Within r²SCAN, an In substitutional on C in 4H-SiC (4H polytype, hexagonal carbon site, q = +2, 3 unpaired spins) is found to have an on-site IFC of In (softest axis) of 17.5 eV/Å², an In self-force constant in the principal direction of intermediate stiffness of 17.6 eV/Å² and a largest eigenvalue of the on-site force-constant matrix of In of 17.6 eV/Å².
Within PBEsol, an In substitutional on B in c-BP (charge state q = 0) (remark: from a small supercell, whose images affect the defect strongly) is found to have an isotropic on-site force constant of In of 19.0 eV/Å².